DFT results

formula; symmetry; method; maximum eigenvalue of the hole effective-mass tensor [m₀]; m*_DOS,h [m₀]; energy separation to the next band at the valence band maximum [eV]; smallest energy separation to the next band among states near the valence band maximum [eV]
BiInS3; R3m; DFT-r2SCAN; 1.68; 5.66; 0.81; 0.70